First-principles data

| Formula | Case | Functional | Remark | Charged-state formation energy (q = +1) [eV] |
|---|---|---|---|---|
| F on O's site in amorphous In-Ga-Zn oxide (In:Ga:Zn = 1:2:1) | at an O site originally bonded to Ga at 1.84 Å, Zn at 1.92 Å, In at 2.10 Å, Fermi level at the conduction band minimum, against ½F2 and ½O2 | r2SCAN | a learned potential made the glass; not checked against measurements; one site in one model | -0.75 |